Fe4TeSe3S4 [Cm, #8]; PBEsol+DMFT; largest lasting moment of a d shell in the paramagnet 0.096 μB; largest instantaneous moment of a d shell 1.552 μB
Ni7Ca3Si2 [R-3m, #166]; MACE-MPA-0 (machine-learned potential); volume 15.0 Å³ per atom